| compound | system | theory | remark | distance from Cl to the nearest Rh [Å] | Bader charge of Cl [e] |
|---|---|---|---|---|---|
| TS geometry for migration of atomic chlorine into Rh(111) | 1.8 Cl atoms/nm² coverage, between the energetically preferred surface site and the preferred site 2.15 to 4.3 Å below the surface | rev-vdW-DF2 | the saddle leads to a state with a displaced host atom | 2.17 | -0.34 |